Calculated properties

KRhF4 (C2/c) was studied in r²SCAN, where its calculated lowest direct bandgap equals 1.43 eV.